Computed values

According to GAM, the (010) surface of RbCl2F (Cm) (4.6 Å film) has a conduction band minimum below the vacuum level of 3.4 eV. According to LDA, a neutral Ti vacancy (VTi) (site 5 of 5) in ordered Zr0.25Ti1.75C (Pm, #6) (36-site supercell, all Δμ = 0 relative to the elemental phases) (remark: doubtful: it includes the strain energy of another functional's geometry) has an E_f of 4.9 eV. According to PBEsol, the (110) facet of PtW4Ta5 (P4/mmm, #123) (9.1 Å slab) has a density of states N(E) averaged over approximately E_F ± 0.2 eV of 0.726 states/eV per atom. At the rVV10 level, an atomically thin sheet of Sc2CF2 (P-3m1, #164) (1L) shows an ionization potential of 5.1 eV. According to r2SCAN, karelianite (V2O3) has a power reflection coefficient at 589 nm of 12.46 %, an optical constant n at 589 nm of 1.797, an imaginary part of the refractive index at 589 nm of 0.623, an optical constant n at 193 nm of 2.688 and an imaginary part of the refractive index at 193 nm of 1.096. According to LDA, the (100) facet of NiYGe2 (Cmcm, #63) (8.1 Å slab) has a calculated VBM–CBM gap of 0.0 eV. According to HSE06, neutral Mg on the In site (MgIn) (site 2 of 2) in SnIn2MgO6 (R3, #146) (40-site supercell, all Δμ = 0 relative to the elemental phases) (remark: doubtful: it includes the strain energy of another functional's geometry) has an E_f of 0.7 eV. According to HSE06, the (0001) facet of In2Te3 (R-3c, #167) (13.3 Å slab) (remark: doubtful) has a work function Φ of 5.9 eV. At the r2SCAN+SOC level, Zn2AgPd (Fm-3m, #225) shows a density of states N(E) averaged over approximately E_F ± 0.4 eV of 0.297 states/eV per atom. According to PET-OMat-S (machine-learned potential), ZnNi2SrF8 (Cmmm, #65) has a compression modulus of 85 GPa. According to PBEsol, a neutral Co vacancy (VCo) in Al4NiPtCo2 (R-3m, #166) (cell size N_atoms = 32) has a density of states N(E) averaged over approximately E_F ± 0.4 eV of 0.489 states/eV per atom, a spin polarization near E_F of -11.03 %, a M_tot per cell of 3.35 μ_B and a maximum spin magnetic moment on a single atom of 0.488 μ_B. At the PBEsol level, the (100) facet of NbSmNaKO5 (P4/nmm, #129) (8.5 Å slab) shows a net spin moment of 0.6 μ_B/atom. At the r2SCAN+D3(BJ)-ATM level, a neutral Al vacancy (VAl) (next to 6 Al, 2 La and 4 Sc) in Al8Sc3La (P3m1, #156) (cell size N_atoms = 36) shows a density of states N(E) averaged over approximately E_F ± 0.4 eV of 0.587 states/eV per atom. At the PET-OMat-S+D3(BJ) (machine-learned potential) level, Cu substituting for Si in 3C-SiC (F-43m) (1 in 27) shows a substitution energy of 5.3 eV. According to r2SCAN, the (11-20) facet of AgPdPt2Mg4 (R-3m, #166) (4.5 Å slab) has a mean nearest-neighbour (NN) spacing of 2.670 Å, a distance between the top and bottom atomic planes of the slab of 2.630 Å and a min. internuclear distance of 2.641 Å. At the rVV10 level, a Mo substitutional on Hg (MoHg) in cinnabar-type HgSe (P3221, #154) (1 out of 12) (remark: doubtful: the moment doesn't fit the electron count, so bands are partly filled on this k-mesh) shows a M_tot per cell of 2.222 μ_B and a maximum spin magnetic moment on a single atom of 1.738 μ_B.